An O atom (bonded to 2 In and 2 Ga at 1.94 to 2.44 Å) in amorphous InGaZnO_x (In/Ga/Zn molar ratio 1/2/1) (defect-free, melt-quenched sample 8) was studied in HSE06 on r²SCAN geometries (remark: such values missed their lab check; a learned potential made the glass), where its ¹⁷O quadrupolar coupling constant C_Q equals 5.23 MHz.

the reaction CH$_2$* → CH* + H* on Al-terminated D023-ZrAl$_3$(110) was studied in rev-vdW-DF2 (remark: not checked against measurements), where its surface reaction energy ΔE, each adsorbate in its own cell equals 0.40 eV.

the aqueous Si-H bond oxidation of Si(OH)$_3$-H by H$_2$O$_2$ (with NH$_3$) (nonconcerted oxidation, 3 additional explicit H₂O, 1 M preformed etchant complex) was studied in DLPNO-CCSD(T)/CBS//B3LYP-D4 plus ωB97M-V/SMD solvation (remark: this method missed its lab check), where its Gibbs free energy of the reactant complex relative to the separated reactants at 25 °C equals 16.5 kJ/mol, its relative Gibbs energy of TS1 (Si-O formation, 25 °C, separated reactants taken as zero) equals 53.5 kJ/mol, its Gibbs free energy of the intermediate (adduct) relative to the separated reactants at 25 °C equals 35.0 kJ/mol, its ΔG(25 °C) for separated reactants → TS2 (Si–H and O–O cleavage with H–O formation and H transfer) equals 76.7 kJ/mol and its product-complex free energy at 25 °C, referenced to the free reactants equals -431.2 kJ/mol.

A C atom (in C8H19N2Ta; bonded to N and 3 C) of the adsorbed product of the step O-H* + O-Ta(NtBu)(NEt2)2* → (O)2Ta(NtBu)(NEt2)* + HNEt2 (earlier: Ta(NtBu)(NEt2)3 binds at O-H and loses NEt2 as HNEt2) on amorphous Ta$_2$O$_5$ with 4.7 OH groups/nm² (adsorbed at a surface density of 0.79 × 10¹⁴ per cm²) was studied in r²SCAN ΔSCF on r²SCAN+rVV10 geometries (remark: not checked against measurements; one small patch, and a learned potential made the glass; the surface is metastable, as it has a lower form; the product may have lower forms), where its core-level C 1s binding-energy shift (relative to C bonded to N and 3 C in gaseous Ta(NtBu)(NEt2)3) equals -0.69 eV, its initial-state part of the C 1s shift (relative to C bonded to N and 3 C in gaseous Ta(NtBu)(NEt2)3) equals 0.05 eV and its final-state (screening) part of the C 1s shift (relative to C bonded to N and 3 C in gaseous Ta(NtBu)(NEt2)3) equals -0.74 eV.

near-interfacial V_O defect containing 2 added H atoms, a-SiO$_2$ on a-InGaZnO$_4$ (5.6 Å deep in a-SiO$_2$, measured from interface 2) was studied in HISS (remark: one site in one model; one charge is only metastable; the passivant doesn't stay bonded at the defect; includes a wider rearrangement of the stack; an unsure charge correction; its depth differs with its charge; the same calculation in HSE06 missed its lab check), where its thermodynamic charge-state transition energy (+4/+2) measured from the valence band top of amorphous InGaZnO$_4$ equals 4.25 eV.

Within DFT-r2SCAN, an extra Mg atom in amorphous Ta4N5 (relaxed from the largest voids, mean over sites) (remark: this method missed its lab check; a learned potential made the glass; the glass settled further at some sites; an estimate, as the glass settled further at some sites; other atoms move most in some hops; single hops understate the barrier to diffusion) is found to have a solution energy at the transition state of the lowest-barrier hop (bulk Mg reference) of 1.06 eV.

Within HISS, a V_Ge center in the near-interface region of SiO$_2$-on-Si$_{0.75}$Ge$_{0.25}$(001) with Si$_{0.75}$Ge$_{0.25}$ strained in plane to Si (Si$_{0.75}$Ge$_{0.25}$ side of interface 1, d = 2.1 Å, NN = 1 Ge + 3 Si) (remark: one site in one model; one charge is only metastable; the defect moves or rebonds away from this site; includes a wider rearrangement of the stack; its rebonding leaves an atom further out short of a bond; the same calculation in HSE06 missed its lab check) is found to have a Fermi level position above the Si$_{0.75}$Ge$_{0.25}$ VBM where the stable charge state changes between -1 and -2 of 1.60 eV.

the aqueous cleavage of the Si-H bond of Si(OSiH3)(SiH3)2-H (a cluster model of silicon's native oxide) by NH2O⁻ (3 further explicit waters, etchant at 1 mol/L, associative path) was studied in LC-ωPBE-D3(BJ)/SMD//B3LYP-D4 (remark: this method missed its lab check), where its relative Gibbs energy of TS1 (Si-O bond forming and H transfer, 25 °C, separated reactants taken as zero) equals 14.4 kJ/mol, its Gibbs free energy of the intermediate (adduct) relative to the separated reactants at 25 °C equals -18.7 kJ/mol, its relative Gibbs energy of TS2 (Si-H cleavage and H transfer, 25 °C, separated reactants = 0) equals 48.0 kJ/mol and its product-complex free energy at 25 °C, referenced to the free reactants equals -70.2 kJ/mol.

Within DFT-r2SCAN, the recoil ejection of OH from the surface of bare m-HfO$_2$($\bar{1}$11) surface with HBr added (0.8 per nm²) (OH launched as a whole along the outward normal, its O having 2 bonds to surface Hf and lying 1.11 Å below the outermost atom, 1.31 nm² surface cell, T = 0 K) (remark: not checked against measurements) is found to have a neutral OH removal energy at frozen geometry of 6.45 eV.

Within r²SCAN molecular dynamics, one impact of a neutral 25 eV H atom on restructured form of amorphous SiO$_2$ with F (perpendicular impact, aimed 0.56 Å laterally from a F atom lying 1.4 Å beneath the top and 0.92 Å from a Si atom 2.3 Å beneath the top, 0 K slab) (remark: one trajectory, not a mean; a learned potential made the glass) is found to have a maximum F recoil energy in the slab of 1.04 eV.

Within harmonic transition-state theory on RPBE//rev-vdW-DF2, the reaction SiH$_3$Cl* → SiH$_2$Cl* + H* on Si-terminated tetragonal MoSi$_2$(112) precovered with 9.7 CO per nm² (supercell area of 1.24 nm²) (remark: the surface itself rearranges; the layer rearranges into a lower form than its reference; an adsorbed state may be short-lived; the layer has a lower arrangement that the search missed; counts from the reactant's rearranged layer; the top may be too high, as its layer is in a higher form than the reactant's; may include a further rebuilding of the surface; the reactant is unbound in this method, so this means little) is found to have a log₁₀ of the forward rate constant k$_f$ (s⁻¹) at 200 °C of -8.5, a log₁₀ of the forward rate constant k$_f$ (s⁻¹) at 300 °C of -4.9 and a log₁₀ of the forward rate constant k$_f$ (s⁻¹) at 400 °C of -2.4.

Within r²SCAN+rVV10//rev-vdW-DF2, the splitting of surface-bound SiH$_3$Cl into surface-bound SiH$_2$Cl and H on the Co/Si-terminated (100) face of CoSi already carrying 13.7 adsorbed silicon atoms per square nanometer (supercell area of 1.17 nm²) (remark: the same calculation in rev-vdW-DF2 missed its lab check on clean surfaces' barriers; the slab's lower magnetic state isn't used) is found to have an E$_a$ from the adsorbed reactant of 0.50 eV, a reverse activation barrier from the separately adsorbed products of 1.52 eV and a transition-state energy referenced to the vapor-phase reactant of 0.14 eV.